Simulation summary

Crystal, Theory, Remark, Upper bound on log10(k∞/s⁻¹) at 200 °C, Upper bound on log10(k∞/s⁻¹) at 300 °C, Upper bound on log10(k∞/s⁻¹) at 400 °C
gas-phase reaction SeMe2 → SeMe + Me, a collision-limit estimate on ωB97M(2)//PBE0-D3(BJ), not checked against measurements, -11.5, -6.4, -2.8